DFT results

Formula, Space group, observed, Method, Shear elastic modulus [GPa], Young's modulus of elasticity [GPa]
Zn₂SnSiAs₄, I4̄, -, r2SCAN, 41, 102
LiMgPt, Cmcm, -, PBEsol, 30, 81
MgNi₃O₇, P6₃, -, r2SCAN, 44, 118
Mg₇NiO₈, P4/mmm, -, r2SCAN+U, 132, 315
Li₂Ca₆Sc₄O₁₁, P3̄m1, -, r2SCAN, 68, 169
LiCo₄GaO₈, F4̄3m, -, r2SCAN+U, 97, 252
KNa2As, Fm-3m, -, r2SCAN+rVV10, 17, 42
Lu₂O₂Se, P3̄m1, -, r2SCAN+rVV10, 75, 190
GaAlS₂, C2/c, -, r2SCAN, 6, 16
NdHf₃S₆, I4₁/amd, -, r2SCAN+rVV10, 47, 116
Na₄SnGeBr₂Cl₆, Pm, -, r2SCAN+rVV10, 9, 25
K₂Ag₃S₂I, R3̄m, -, r2SCAN, 6, 16
Mo₂O₃(PO₄)₂, Pc, -, r2SCAN+U, 29, 64
Ca₃Mo₂O₇, Cc, -, r2SCAN+U, 68, 177
Ba₂CuMoO₆, I4/mmm, -, r2SCAN+U, 64, 165
β-WB, -, "Young's modulus 608 GPa (β, orthorhombic Bf CrB-type)", r2SCAN, 209, 525
Ti₄RuOs₃, P4/mmm, -, r2SCAN, 139, 353
La₄SbO₄Cl, Cmmm, -, r2SCAN, 28, 73
Ni₅SbAs, P4/mmm, -, r2SCAN, 42, 118
MnF2, Pa-3, "MnF2 (rutile, P42/mnm): shear modulus 30.8 GPa (298 K, Hill average from single-crystal elastic constants, ultrasonic pulse)", r2SCAN, 38, 103
Mg₃BiN, P6₃/mmc, -, r2SCAN+rVV10, 54, 132
Sc₂PdSi₃, Pmmn, -, r2SCAN, 62, 160
Zn₆Mn₅Ge₃N₁₄, P3, -, r2SCAN, 73, 192
Mn2TiO6, C2/m, -, r2SCAN+U, 81, 211